First-principles data

Task: estimate the PBEsol result for In3AlGa2P3As3 (space group Cm).
Answer: unit cell dimension a 7.047 Å, unit-cell parameter b 12.21 Å, cell length c 7.101 Å, density 4.773 g/cm^3, mean distance to the closest neighbouring atom 2.468 Å and lattice angle β of the conventional cell 109.3 deg

Task: estimate the rev-vdW-DF2 result for a titanium-for-antimony substitution (Ti_Sb) (5-fold site) in MnSb2Se4 (space group C2/m) (25% Ti).
Answer: unit cell dimension a 13.17 Å, unit-cell parameter b 3.857 Å, cell length c 15.28 Å, mean dopant–neighbour distance over the 5 closest atoms 2.603 Å and change in average atomic volume -2.122 %

Q: What does PBE give for Ga3AlP4 (space group Amm2)?
A: The unit cell dimension a is 3.895 Å, the unit-cell parameter b is 7.789 Å and the cell length c is 11.01 Å.

Q: What does r2SCAN give for Ge substituting for Ga in GaSb (space group P3m1) (1 in 18)?
A: The unit cell dimension a is 4.350 Å, the cell length c is 7.117 Å, the mean dopant–neighbour distance over the 4 closest atoms is 2.705 Å and the change in average atomic volume is 1.084 %.

Q: What does PBE give for a barium-for-potassium substitution (Ba_K) in KNaTiF6 (potassium sodium titanium fluoride) (space group F-43m) (1 in 4)?
A: The unit cell dimension a is 8.427 Å, the mean dopant–neighbour distance over the 12 closest atoms is 2.885 Å and the change in average atomic volume is 0.413 %.

Q: What does PBEsol give for a carbon-for-nitrogen substitution (C_N) (next to 4 Nb and 2 Ta) in TaNbN2 (tantalum niobium nitride) (space group Pmm2) (6.25% C)?
A: The unit cell dimension a is 2.862 Å, the unit-cell parameter b is 2.934 Å, the cell length c is 5.088 Å, the mean dopant–neighbour distance over the 6 closest atoms is 2.215 Å and the change in average atomic volume is 0.277 %.

Q: What does PBE give for C substituting for N (site 1 of 8) in Ge5HfN8 (space group Pm) (1 in 16)?
A: The unit cell dimension a is 8.249 Å, the unit-cell parameter b is 3.161 Å, the cell length c is 8.319 Å, the mean dopant–neighbour distance over the 3 closest atoms is 1.925 Å and the change in average atomic volume is 1.234 %.

Q: What does PBE give for a germanium-for-gallium substitution (Ge_Ga) in ScIn2GaO6 (scandium indium gallium oxide) (space group R3) (1 in 4)?
A: The unit cell dimension a is 5.398 Å, the cell length c is 14.47 Å, the mean dopant–neighbour distance over the 6 closest atoms is 1.981 Å and the change in average atomic volume is 0.793 %.